r2SCAN+D3(BJ)-ATM gives a neutral S self-interstitial (S<sub>i</sub>) in NbW<sub>3</sub>S<sub>7</sub>Se [Cm, monoclinic] (supercell of 24 atoms) (remark: doubtful: the cells may differ in a second way, such as a distortion that only some of them made, so their differences needn't come from the stated change) a mean density of states in a window of roughly ±0.4 eV centred on E<sub>F</sub> of 0.226 states/eV per atom.
DFT-HSE06 predicts that a (110) film of Hf4C3N (about 11 Å thick ({100} on the underlying cubic axes), with Si for the outermost C) has a theoretical band-gap energy of 0.00 eV.
DFT-r2SCAN predicts that the (100) surface of Hf4ZrC2N3 [C2/m] (4.7 Å film) has an average distance from each atom to its closest neighbor of 2.064 Å, a distance between the top and bottom atomic planes of the slab of 3.350 Å and a shortest nearest-neighbor distance of 2.001 Å.
TM predicts that a neutral Hg antisite on the Si site (HgSi) in Li<sub>2</sub>HgSiSe<sub>4</sub> [I-42m, tetragonal] (32-atom cell, μ<sub>i</sub> = μ<sub>i</sub>(pure element)) (remark: doubtful: it includes the strain energy of another functional's geometry) has an energy of formation of 3.22 eV.
HSE06+D3(BJ) gives NbMo<sub>3</sub>S<sub>4</sub>Se<sub>4</sub> [P-6m2, hexagonal] a ΔE<sub>f</sub> of -0.93 eV/atom.
DFT-HSE06 predicts that the (110) surface of Pb4SnTe5 [I4/mmm] (9.6 Å film) has an average distance from each atom to its closest neighbor of 3.136 Å, a distance between the top and bottom atomic planes of the slab of 6.426 Å and a shortest nearest-neighbor distance of 3.026 Å.
WC gives a neutral O vacancy (site 1 of 2) in FeZnSn2O6 [R3] (40-atom cell, from the pure elements) (remark: doubtful: it includes the strain energy of another functional's geometry) an energy of formation of 3.97 eV.
MGGAC gives an ultrathin sheet of Al<sub>2</sub>S<sub>2</sub>Se [C2/m, monoclinic] (thickness 1 layer) (remark: doubtful) a conduction band minimum below the vacuum level of 3.04 eV.
DFT-r2SCAN gives CsErS<sub>2</sub> [R-3m, rhombohedral] a magnetic moment of 0.75 Bohr magnetons per atom.
DFT-PBEsol gives a substitutional In impurity at the Zr site (InZr) in a sheet of ZrPtSSe<sub>3</sub> (sublattice concentration 1/6) (remark: doubtful) an E<sub>vac</sub> − E<sub>F</sub> of 5.43 eV.
DFT-r2SCAN predicts that a (11-20) surface slab of MgLa<sub>2</sub>HfO<sub>6</sub> (~11 Å thick) has a conduction band minimum below the vacuum level of 1.74 eV.
DFT-r2SCAN gives La12Pd25PtZn8 [Pm-3m] a mean density of states in a window of roughly ±0.4 eV centred on E<sub>F</sub> of 0.382 states/eV per atom.
DFT-r2SCAN predicts that LaYAgAl(110) surface [P4mm, tetragonal] (t<sub>film</sub> = 5.0 Å) has an E<sub>vac</sub> − E<sub>F</sub> of 2.97 eV.
DFT-PBEsol gives Ga substituting for Si (site 2 of 2) in Pt10GeSi4 [P-1] (1 in 8) a substitution energy E<sub>sub</sub> of 0.49 eV.
HLE17 predicts that LiFePb<sub>2</sub>O<sub>6</sub> [R3, rhombohedral] has a mean density of states in a window of roughly ±0.4 eV centred on E<sub>F</sub> of 0.032 states/eV per atom, a near-E<sub>F</sub> spin polarization of 97.49 % and a maximum site-projected spin moment of 3.993 μB.
LAK gives Mg2GeSe4 [I-42m] a hole effective mass (harmonic mean over directions) of 1.448 m₀.
DFT-r2SCAN predicts that a neutral vacancy on the O sublattice (VO) (site 2 of 4) in K<sub>2</sub>TaNbO<sub>6</sub> [Cm, monoclinic] (supercell of 30 atoms) has an average nearest-neighbor outward relaxation at the defect site of 0.074 Å and a maximum displacement of a host atom from its unrelaxed position of 0.143 Å.
DFT-r2SCAN predicts that a substitutional In impurity at the Co site (InCo) in fluorite-type cobalt disilicide (sublattice concentration 1/16) has a mean density of states in a window of roughly ±0.4 eV centred on E<sub>F</sub> of 0.290 states/eV per atom.
PET-OMat-S (machine-learned potential) gives Ca<sub>2</sub>Mg<sub>3</sub>Pd [R-3m, rhombohedral] a ΔE<sub>f</sub> of -0.31 eV/atom.
DFT-r2SCAN predicts that Zn5In2Te8 [I-4m2] has a ΔE<sub>f</sub> of -0.53 eV/atom.
DFT-HSE06 gives TiCu<sub>2</sub> [P6/mmm, hexagonal] a mean density of states in a window of roughly ±0.2 eV centred on E<sub>F</sub> of 0.546 states/eV per atom and a mean magnitude of the group velocity on the Fermi surface of 5.316 10⁵ m/s.
DFT-r2SCAN gives a substitutional Ni impurity at the Si site (NiSi) in Sc<sub>5</sub>Si<sub>3</sub> [P6<sub>3</sub>/mcm, hexagonal] (sublattice concentration 1/12) a mean density of states in a window of roughly ±0.4 eV centred on E<sub>F</sub> of 0.674 states/eV per atom.
DFT-r2SCAN predicts that the (100) surface of In3Ga2PSb4 [Imm2] (8.8 Å film) has an ionization energy of 4.74 eV.
DFT-PBEsol predicts that Re substituting for Hf in rock-salt HfN [Fm-3m] (1 in 16) has a substitution energy E<sub>sub</sub> of 4.86 eV.